crystal, symmetry, system, theory, remark, result
SrGeF6(110) slab, "Fm-3m, #225", 14.9 Å thick, DFT (PBEsol), -, electron affinity 3.15 eV
AlAu14Mg, "P4/mmm, #123", "Mg_Au^× defect (site 4 of 5), 32-atom supercell, referenced to the pure elements", MACE-MPA-0 (machine-learned potential), -, formation energy -0.90 eV
In4Au8Zr7Hf, "Amm2, #38", -, MACE-MPA-0 (machine-learned potential), -, formation energy -0.50 eV/atom
BiSb3S2Te4, "Pm, #6", -, r2SCAN+D3(BJ), -, mean electron effective mass 0.17 m_e
RhTeBr, "C2/m, #12", "sheet, 2 layers thick", PET-OMAD-S+D3(BJ) (machine-learned potential), -, cleavage energy 0.76 J/m2
Li9SbAs2, "Immm, #71", -, r2SCAN meta-GGA, -, static dielectric constant 23.2
Al8Ti, "I4/mmm, #139", -, EAM (force field), -, bulk modulus 100 GPa
TiGe(001) slab, "Cmcm, #63", 12.8 Å thick, r2SCAN+SOC, doubtful: it includes the strain energy of another functional's geometry, surface energy 1.49 J/m2